DFT results

low-cristobalite SiO₂(101) bearing 4.9 OCH₃/nm², recoil ejection of O from the surface, single trajectory, O bonded to 2 Si atoms of the slab and 3.31 Å lower than the highest atom, given 12.02 eV of kinetic energy along the outward normal, 1.63 nm² supercell, T = 0 K / r2SCAN molecular dynamics / force on oxygen directed back towards the surface at 4.59 fs 6.31 eV/Å / force on oxygen directed back towards the surface at 9.95 fs 8.10 eV/Å / force on oxygen directed back towards the surface at 17.44 fs 4.62 eV/Å / force on oxygen directed back towards the surface at 26.44 fs 1.61 eV/Å / force on oxygen directed back towards the surface at 39.94 fs 0.86 eV/Å / force on oxygen directed back towards the surface at 56.44 fs 0.45 eV/Å